DFT results

- intermetallic VCr3 [P4/mmm]: DFT-r2SCAN (remark: may be wrong, to judge by measurements) average spin moment m_s per V site including the moments it induces 1.6 μB